At the GGA-PBEsol level, the band of the antisymmetric Si-O stretch of O bonded to two Si (one mode per cell) at the reacting site before the step O-SiMe3* + SiH(NMe2)3 → O-SiH(NMe2)2* + SiMe3(NMe2) (earlier: SiMe3(NMe2) binds at O-H and loses NMe2 as HNMe2) on α-cristobalite SiO2(101) with 4.9 single silanols per nm² (1.6 nm² cell) (remark: such values missed their lab check in r2SCAN+rVV10) shows a harmonic wavenumber of 1055 cm-1.
At the r²SCAN+rVV10 level, the band of the C-C stretch of CH3 bonded to C (mixed with the twist of SiH2 bonded to N and O; Si-N stretch of NH bonded to C and Si; the 3rd highest in wavenumber of 4 such; one mode per cell) at the reacting site before the step O-SiH2(NHtBu)* + H2O → O-SiH2(OH)* + tBuNH2 (earlier: SiH2(NHtBu)2 binds at O-H and loses NHtBu as tBuNH2) on amorphous InGaZnO4 with 6.9 OH per nm² (1.2 nm² cell) (remark: such values missed their lab check in r2SCAN+rVV10; one small patch, and a learned potential made the glass) shows a harmonic wavenumber of 826 cm-1.